HSE predicts that orthorhombic AlV3 in Cmcm has a computed energy band gap of 0.0 eV. Experiment gives AlV3 (A15, Pm-3n) a band gap of 0 eV (a metal, no gap).
HISS gives tetragonal bilayer strontium ruthenate (Sr3Ru2O7) in I4/mmm (+1% biaxial strain in the (110) plane) a computed energy band gap of 0.0 eV.
r2SCAN+D3(BJ) predicts that triclinic C6H8I4Hg2N2 in P-1 has an electron effective mass of 1.17 m_e.
HSE06+D3(BJ) gives NiSe2 in R-3m (on the lattice of NiS2) (remark: doubtful: it relaxed to a cell whose proportions differ from the given one's by over 8%) an electronic density of states near the Fermi level (within about 0.2 eV) of 0.433 states/eV per atom and a mean Fermi velocity ⟨vF⟩ of 4.996 10⁵ m/s.
r²SCAN predicts that L12 Co3V (+1.6% biaxial strain in the (001) plane) has an electronic density of states near the Fermi level (within about 0.2 eV) of 0.696 states/eV per atom, a mean Fermi velocity ⟨vF⟩ of 2.973 10⁵ m/s, an E_strained − E_unstrained of 7.225 meV/atom and a mean biaxial stress (tension positive) of 6.674 GPa.
MACE-MPA-0 (machine-learned potential) gives Sr7Bi3O2 in I4/mmm a c44 of 16.23 GPa, a Hill-averaged Poisson ratio of 0.282, a longitudinal acoustic velocity (polycrystalline average) of 3.249 km/s, a S-wave velocity of the polycrystalline material of 1.791 km/s and an elastic-constant Debye temperature TD of 189.3 K.
r2SCAN+D3(BJ) predicts that triclinic AgBr12Sb2 in P-1 (+2.4% biaxial strain in the (001) plane, other dimensions held) has an electronic density of states near the Fermi level (within about 0.4 eV) of 0.403 states/eV per atom, an E_strained − E_unstrained of 3.779 meV/atom and a mean biaxial stress (tension positive) of 0.744 GPa.
DFT-LDA predicts that tetragonal BaO6Ta4 in P4/mmm has an electronic density of states near the Fermi level (within about 0.4 eV) of 0.215 states/eV per atom.
PET-OMat-S (machine-learned potential) predicts that trigonal Al2C2MoV3 in P3m1 has a bulk elastic modulus of 168 GPa.
GGA-PBEsol predicts that cubic BiCsNa2 in Fm-3m (remark: without LO-TO splitting) has a maximum zone-center phonon frequency (no LO-TO splitting) of 117 cm⁻¹.
TPSS gives CoTi2S4 in C2/m an electronic density of states near the Fermi level (within about 0.2 eV) of 0.609 states/eV per atom.
HISS+SOC gives monoclinic C5H8Te3 in C2/c (at 6 GPa) a computed minimum direct band gap of 0.585 eV.
r²SCAN gives PbSi6CGe6 in Cm (-0.5% biaxial strain in the (001) plane) a first-shell Si bond distance (max.) of 2.441 Å and a strain along the (001) plane normal of 0.213 %.
GGA-PBEsol gives monoclinic ordered Sc0.25Ga0.5Al0.25N in Pm (at 4 GPa) an electron effective mass of 0.29 m_e.
PET-OMat-S (machine-learned potential) gives rhombohedral ordered MnCo2Sn0.75Si0.25 in R-3m an enthalpy of formation of -0.2 eV per atom.
r²SCAN gives orthorhombic CrN2Ti3 in Imma a net magnetic moment μ of 0.3 μB per atom.